Calculated properties

formula & symmetry & system & theory & net moment [μB per atom] \\
\hline
CrMn2Al & P4/mmm & - & PBEsol & 0.21 \\
(110) VNb2Ti surface & No. 216 & 4.5 Å film & PBEsol & 0.00 \\